DFT results

ordered Sn0.5Si0.5O2 in P2, under uniaxial strain of -3% in the [010] direction by PET-OMAD-S+D3(BJ) (machine-learned potential) -> energy relative to the unstrained cell 0.819 meV/atom, uniaxial stress, positive in tension -0.671 GPa
MoNb2S8W in Cm, -4.5% [001] uniaxial strain, lateral dimensions fixed by LDA -> energy relative to the unstrained cell 25.54 meV/atom, uniaxial stress, positive in tension -10.90 GPa